Computed values

Task: estimate the DFT-LDA result for the (11-20) CoCu2Al3 surface (P3m1, no. 156) (slab thickness = 8.2 Å) (remark: doubtful: it includes the strain energy of another functional's geometry).
Answer: E_surf 1.65 J/m^2

Task: estimate the DFT (PBEsol) result for a neutral Mg vacancy in BaMg2S3 (Immm) (30-atom cell, from the pure elements) (remark: doubtful).
Answer: defect formation enthalpy ΔHf 5.37 eV

Task: estimate the HSE12 result for a sheet of FeCoTe4 (P2/m) (1 layer).
Answer: magnetization M 0.59 μ_B/atom

Q: What does r2SCAN+SOC give for the (001) surface of TaGe (P213) (10.2 Å film)?
A: The work function is 4.21 eV.